Calculations on Ti5Ge2Si3 [P2/m] (at 1.5 GPa) with r2SCAN meta-GGA yield a longest Ge bond length in the first coordination shell of 2.851 Å and a relative volume change of -1.073 %.
With r2SCAN meta-GGA, we obtain for LaPtAlGe [Cmcm] a longest Ge bond length in the first coordination shell of 2.571 Å.